Simulation summary

TiWMoNi (space group F-43m) by EAM (force field) (remark: without LO-TO splitting) => highest-frequency Γ mode without LO–TO splitting 272 cm⁻¹
Heusler VMn$_2$Al(110), 6.2 Å film by DFT-PBE (remark: doubtful) => net spin moment 0.87 μB per atom